NaCd2GaSe4 (I-42m) by DFT-PBEsol => mean electron effective mass 0.12 electron masses
ordered Mg0.5Cd0.25Zn0.25Te (P-42m) by r2SCAN+D3(BJ)-ATM => mean electron effective mass 0.16 electron masses
AgBC4P4 (P-43m) by PBEsol+D3(BJ) => mean electron effective mass 1.77 electron masses
Li2CaTiO4 (I-42m) by sX-LDA => mean electron effective mass 1.88 electron masses
ordered ZnGe0.5Si0.5N2 (I-4) by DFT (LDA) => mean electron effective mass 0.26 electron masses
Ca2CdS3 (Immm) by r2SCAN+D3(BJ)-ATM => mean electron effective mass 0.48 electron masses
Na2HfSO6 (R-3) by HISS+SOC => mean electron effective mass 0.52 electron masses
Rb2HfCl2Br4 (C2/m) by DFT (LDA) => mean electron effective mass 1.45 electron masses